{"compound": "InOCl", "system": "atomically thin sheet, biaxially strained in plane by +1.2%", "method": "HSE06", "ionization potential [eV]": 8.79}
{"compound": "ordered W0.5Mo0.5Se1.5Te0.5", "system": "atomically thin sheet, uniaxially strained in-plane by -0.75%, normal to a shortest lattice vector", "method": "PBE", "remark": "doubtful", "ionization potential [eV]": 5.27}
{"compound": "Bi2AsSb3Se4Te5", "system": "sheet, -2.4% uniaxial strain along a shortest lattice vector", "method": "LDA", "remark": "doubtful", "ionization potential [eV]": 5.03}
{"compound": "GaSbSeTe2", "system": "sheet", "method": "TPSS", "remark": "doubtful", "ionization potential [eV]": 5.05}
{"compound": "Sn3ZnO4", "system": "atomically thin sheet, biaxially strained in plane by +1.5%", "method": "PBE", "remark": "doubtful", "ionization potential [eV]": 4.99}
{"compound": "ordered Hf0.5Ti0.5Se2", "system": "atomically thin sheet, uniaxial Δa/a_0 = +4% at fixed transverse dimensions, with a the shortest lattice vector", "method": "r2SCAN", "ionization potential [eV]": 5.66}
{"compound": "Mg2SnSe6S", "system": "atomically thin sheet", "method": "PBE", "remark": "doubtful", "ionization potential [eV]": 6.20}
{"compound": "GeBiSbS4", "system": "sheet", "method": "LDA", "remark": "doubtful", "ionization potential [eV]": 6.41}